Calculated properties

Task: estimate the HSE06 on r²SCAN geometries result for an O atom (bonded to 2 In and 1 Ga; 2.74 Å from the defect) at an O vacancy holding one H (charge -1; as H on metal; the missing O was bonded to 2 In and 1 Ga; nearest metals In at 1.8 Å, Ga at 2.1 Å, In at 2.4 Å, In at 3.5 Å and Ga at 3.5 Å) in amorphous InGaZnO4 (cooled at 270 K/ps) (remark: such values missed their lab check; a learned potential made the glass; it may ionize in a larger cell; metals trap two of the electrons, and in HSE06 such forms are almost never as stable as charge +1).
Answer: C_Q(¹⁷O) 3.47 MHz